Calculated properties

vdW-DF2 run on Ta2ZnBr2Cl4 (C2/m) finished: calculated bandgap energy = 0.00 eV
DFT-PBEsol run on VMnCoPt (P-1) (remark: doubtful) finished: calculated bandgap energy = 0.00 eV
HSEsol+SOC run on perovskite-type cadmium metagermanate, (001) surface, 10.5 Å thick film finished: calculated bandgap energy = 2.59 eV
hybrid DFT (HSE06) run on monoclinic Pb4SnSTe4 (Cm) finished: calculated bandgap energy = 0.77 eV
DFT-PBEsol run on RuCoNi (Pmm2), (010) surface, 12.5 Å film finished: calculated bandgap energy = 0.00 eV
hybrid DFT (HSE06) run on tetragonal Ga4PBiSb2 (P-42m) (remark: doubtful) finished: calculated bandgap energy = 0.26 eV
HSEsol run on monoclinic Sb4STe5 (Cm), isolated sheet, thickness 1 layer finished: calculated bandgap energy = 0.99 eV
SG4 run on NiNb2S4Se2 (C2/m), sheet, 1 layer finished: calculated bandgap energy = 0.00 eV
DFT-PBEsol run on BaAuGa2, (11-20) film, about 9 Å thick (on the ordered crystal's own axes), with In for the outermost Ga finished: calculated bandgap energy = 0.00 eV
hybrid DFT (HSE06) run on Cd4ZnSeTe4 (I-4m2), (100) surface, 9.0 Å film finished: calculated bandgap energy = 2.12 eV
HISS run on trigonal YScAu2Ga2 (P-3m1) finished: calculated bandgap energy = 0.00 eV
HSE06@PBE run on anatase hafnia, (110) surface, 4.2 Å thick film finished: calculated bandgap energy = 4.50 eV; vs measured: bulk HfO2 (phase not stated): band gap = 5.65 eV (indirect)
DFT-PBEsol run on hexagonal NdCuSi (P63/mmc), (11-20) surface, 4.1 Å thick film finished: calculated bandgap energy = 0.00 eV
hybrid DFT (HSE06) run on Cu3BiS4 (P-43m) finished: calculated bandgap energy = 0.00 eV
hybrid DFT (HSE06) run on La3InSn3 (C2/m), (100) surface, 11.4 Å film finished: calculated bandgap energy = 0.00 eV
DFT-PBEsol run on orthorhombic In3GaAlSb5 (Imm2), (100) surface, 4.5 Å thick film finished: calculated bandgap energy = 0.90 eV